Calculated properties

HSE06 predicts that Ca2Ni3CuSnSi (space group P3m1) has an average volume per atom of 18.7 Å³ per atom.
HSE06 predicts that Ti6Co5Ir (space group Immm) (-1% uniaxial strain along [010]) has a magnetic moment of 0.45 μ_B/atom.
PBEsol predicts that HfTi3C2N2 (space group Pmmm) (-1% biaxial strain in the (001) plane) has an electronic density of states near the Fermi level (within about 0.2 eV) of 0.269 states/eV per atom, a strain energy per atom of 3.991 meV per atom and an average of the two in-plane principal stresses (tension taken as positive) of -6.335 GPa.
PBEsol gives RuNiAl2 (space group P4/mmm) an electronic density of states near the Fermi level (within about 0.2 eV) of 0.351 states/eV per atom, a Fermi velocity averaged over the Fermi surface of 5.283 10⁵ m/s, a shear modulus (VRH average) of 108.8 GPa, an isotropic Young's modulus in the Voigt–Reuss–Hill (VRH) scheme of 274.5 GPa, an elastic constant C11 of 303.6 GPa and an elastic constant C12 of 140.4 GPa.
r2SCAN gives Mg3STe2 (space group Imm2) a transverse acoustic velocity vT in polycrystalline form of 2.180 km s⁻¹ and a ΘD (elastic) of 235.7 K.
PBEsol gives indium monosulfide (space group I4/mmm) an electronic density of states near the Fermi level (within about 0.2 eV) of 0.058 states/eV per atom.
r2SCAN+rVV10 gives ZrNi2Sb (space group P63/mmc) a formation energy of -0.61 eV/atom.
r2SCAN+SOC predicts that VNb2S3Se3 (space group P3m1) has an electronic density of states near the Fermi level (within about 0.2 eV) of 0.592 states/eV per atom, a largest on-site spin moment of 1.332 μ_B and a maximum absolute local orbital moment of 0.022 μ_B.
PBEsol+U+SOC predicts that hexagonal triuranium octaoxide (remark: doubtful: it includes the strain energy of another functional's geometry) has a total energy with respect to the Cmmm structure of 47.33 meV per atom.
PBEsol+D3 predicts that MgZn4Se2Te3 (space group R3m) (remark: doubtful: it includes the strain energy of another functional's geometry) has a formation energy of -0.41 eV/atom.
PBEsol predicts that CoNiAgSb4 (space group C2/m) (-1% biaxial strain in the (010) plane) has an electronic density of states near the Fermi level (within about 0.4 eV) of 0.525 states/eV per atom, a strain energy per atom of 1.221 meV per atom and an average of the two in-plane principal stresses (tension taken as positive) of -1.034 GPa.
rVV10 gives C4H8N10O8 (space group P-1) (at 2 GPa) (remark: doubtful) a hole conductivity effective mass (directional harmonic mean) of 3.488 mₑ.
vdW-DF-cx gives Ni3Se4 (space group R-3m) (remark: doubtful: it includes the strain energy of another functional's geometry) a formation energy of -0.17 eV/atom.
MACE-MPA-0 (machine-learned potential) gives VFe2Ni3 (space group P4/mmm) (+2.4% biaxial strain in the (001) plane, other dimensions held) a strain energy per atom of 16.38 meV per atom and an average of the two in-plane principal stresses (tension taken as positive) of 8.824 GPa.
PBEsol gives Ba2ZrSnO6 (space group P4/mmm) a B0 of 158 GPa.
HSE06 gives Zr2TaSb (space group P4/mmm) an electronic density of states near the Fermi level (within about 0.2 eV) of 0.380 states/eV per atom and a Fermi velocity averaged over the Fermi surface of 5.756 10⁵ m/s.
PBEsol predicts that 2H-cuprous aluminate (space group P63/mmc) (+1.5% biaxial strain in the (10-10) plane, other dimensions held) has a strain energy per atom of 6.367 meV per atom and an average of the two in-plane principal stresses (tension taken as positive) of 7.384 GPa.
mBJ gives BaSrCl4 (space group P4/mmm) (+0.8% biaxial strain in the (110) plane) a hole conductivity effective mass (directional harmonic mean) of 1.458 mₑ.
PBEsol+DMFT predicts that WFeRu6 (space group P4/mmm) (remark: not the ground state) has a largest persistent d-electron local moment in the paramagnet of 1.164 μ_B, a maximum instantaneous local moment of a d shell of 2.157 μ_B and a quasiparticle mass enhancement 1/Z of 1.616.
BEEF-vdW predicts that Bi3RuMn2O9 (space group C2/m) (remark: doubtful: it includes the strain energy of another functional's geometry) has a formation energy of -1.20 eV/atom.
r2SCAN gives PZT 50/50 (space group P4/mmm) an average volume per atom of 13.4 Å³ per atom.
r2SCAN predicts that Ag5Au2 (space group I4/mmm) (+2% biaxial strain in the (100) plane) has a lattice parameter c of 29.80 Å, a crystal density of 12.45 g/cm3, a mean nearest-neighbour distance of 2.840 Å, a d_min(Au–first shell) of 2.840 Å, a longest center-to-vertex distance in the Au coordination polyhedron of 2.985 Å and an εzz (z normal to the (100) plane) of -1.459 %.
optB86b-vdW predicts that Pt10AlGaAs2 (space group I4/mmm) (remark: doubtful: it includes the strain energy of another functional's geometry) has a formation energy of -0.40 eV/atom.
PBEsol gives Ba4Co2AuZn (space group P-6m2) an electronic density of states near the Fermi level (within about 0.2 eV) of 1.071 states/eV per atom, a spin polarization around the Fermi energy of -11.03 % and a largest on-site spin moment of 0.892 μ_B.